CHCCHCHCC adsorbed on Al-terminated D023-ZrAl3(110) by rev-vdW-DF2 => shortest bond from adsorbate C to surface Al 2.00 Å, shortest bond from adsorbate C to surface Zr 2.38 Å, longest C-C bond length within the adsorbate 1.46 Å, longest C-H bond length within the adsorbate 1.11 Å
adsorbed CH2C(CH)NH2 on θ-CuAl2(101) with mixed Al/Cu termination by rev-vdW-DF2 (remark: the surface itself rearranges) => shortest bond from adsorbate C to surface Al 1.97 Å, shortest bond from adsorbate C to surface Cu 2.12 Å, C-H bond length within the adsorbate 1.10 Å, longest C-C bond length within the adsorbate 1.48 Å, C-N bond length within the adsorbate 1.36 Å, longest N-H bond length within the adsorbate 1.02 Å